First-principles data

According to r²SCAN, Zn₃TeS₂ (Cmc2₁) has a crystallographic density Dx of 4.82 g/cm³, an energy relative to competing phases of 37 meV/atom and a cohesive energy per atom of 2.91 eV per atom.